[r²SCAN] orthorhombic MoNb3ZrHfN6 (No. 38): mean separation ⟨d⟩ between zirconium and its 6 closest neighbors = 2.267 Å
[r²SCAN] orthorhombic ZrHfBa3O7 (No. 63): mean separation ⟨d⟩ between zirconium and its 6 closest neighbors = 2.106 Å
[HSE06+D3] monoclinic Pt2Zr3Se10 (No. 12): mean separation ⟨d⟩ between zirconium and its 6 closest neighbors = 2.675 Å
[HSE06+D3] monoclinic ZrSSe (No. 8): mean separation ⟨d⟩ between zirconium and its 6 closest neighbors = 2.620 Å
[HSE06+D3] monoclinic Zr2HfS3Se3 (No. 8): mean separation ⟨d⟩ between zirconium and its 6 closest neighbors = 2.619 Å
[HSE06+D3] monoclinic PtTiZrHfS8 (No. 10): mean separation ⟨d⟩ between zirconium and its 6 closest neighbors = 2.532 Å, mean separation ⟨d⟩ between hafnium and its 6 closest neighbors = 2.514 Å
[r²SCAN] Zr2TiNi4Si4 (Imm2): mean separation ⟨d⟩ between zirconium and its 6 closest neighbors = 2.743 Å
[rVV10] monoclinic VZrHfTe6 (No. 8): mean separation ⟨d⟩ between zirconium and its 6 closest neighbors = 2.916 Å, mean separation ⟨d⟩ between hafnium and its 6 closest neighbors = 2.897 Å
[r²SCAN] HfZr3Nb2V2N8 (P1): mean separation ⟨d⟩ between zirconium and its 6 closest neighbors = 2.227 Å